Calculated properties

hydroxylated m-ZrO2(-111) at a bridging OH coverage of 4.5 nm⁻², Zr atom (bonded to 4 N, and to 2 O of the surface) of intact adsorbed Zr(NMe2)4, adsorbate coverage of 0.75 per nm²; HSE06 ΔSCF on r2SCAN+rVV10 geometries (remark: its lab check passed, but had no case like this; its calibration, in a metal, may not carry over; a bond of the surface opens; less sure for a transition metal in a compound); Zr 3d5/2 BE (vs. E_vac of the adsorbate-free surface, one-point calibration to experiment): 185.57 eV